First-principles data

Compound & Space group & Functional & Theoretical band gap E$_{g}$ [eV] \\
\hline
AlInO$_{3}$ & No. 161 & DFT-HSE06 & 3.89 \\